DFT results

At the DFT-PBEsol level, Hg substituting for In in Mo6InAs (Pm-3) (1 in 4) shows an energy of substitution of 0.52 eV. At the PET-OMat-S (machine-learned potential) level, the (110) surface of W5Re2 (C2/m) (8.6 Å film) shows a specific surface energy of 3.20 J/m2. At the HSE06@PBE level, the point defect C_N in a sheet of BN (11.1% C-doped) shows a computed max. energy gap near EF of 3.235 eV, a computed energy of the lowest unoccupied state relative to the highest occupied state of 1.715 eV, a net spin magnetisation per cell of 1 μB and a maximum local spin moment of 0.182 μB. At the SevenNet-0 (machine-learned potential) level, MgCd3Zn2O6 (P3m1, #156) shows a ΔEf of -1.41 eV atom⁻¹. According to HSE06@PBE, Cd3SSeTe (Imm2, #44) has a computed energy band gap of 1.18 eV. According to LAK, Zr3NbMo2N6 (Cm, #8) has a mean density of states in a window of roughly ±0.4 eV centred on EF of 0.221 states/eV per atom. At the DFT (LDA) level, the Ca2ZnSn(010) surface (Amm2, #38) (6.5-Å-thick slab) shows an E_vac − EF of 3.13 eV. According to DFT-PBE, the β-TaNO(001) surface (P2_1/c, #14) (10.3-Å-thick slab) has a mean NN distance of 1.970 Å, a film thickness (nucleus to nucleus) of 9.926 Å and a shortest interatomic contact of 1.912 Å.